Compound  Case  Functional  Remark  Stable charge state at the Si VBM [e]  Equilibrium charge state at EF = EC in Si [e]
Si vacancy with added 2 H near the interface of Si3N4 on Si(001)  3.8 Å from interface 1 on the Si side  DFT (r2SCAN)  one site in one model; shallow levels aren't counted  1  -1
Si dangling bond (backed by three Si) near the interface of HfO2/SiO2 on Si(001) (model 2)  depth 0.8 Å in the Si, upper (001) face against SiO2, interface 1  HISS  one site in one model; shallow levels aren't counted  1  -1
SiO2/Si(001) (model 2)  Si dangling bond (backed by three Si, a model of the Pb1 centre) near the interface, 1.1 Å from interface 2 on the Si side  HISS  one site in one model; shallow levels aren't counted  1  0.00
near-interface Si vacancy in HfO2/Si(001)  interface 1: upper (001) face of Si next to HfO2, distance into Si: 8.5 Å, site coordination: 4 Si  hybrid DFT (HSE06)  one site in one model; shallow levels aren't counted; the defect moves or rebonds away from this site  1  -2
near-interface trivalent silicon (two N back bonds, one O back bond), Si4O5N2 on Si(001)  distance from interface 1 into the amorphous Si4O5N2: 1.9 Å  TASK  one site in one model; shallow levels aren't counted  1  0.00
Si dangling bond back-bonded to three Si atoms near the Al2O3/Si(001) interface  depth 0.9 Å in the Si, upper (001) face against Al2O3, interface 1  HISS  one site in one model; shallow levels aren't counted  1  -1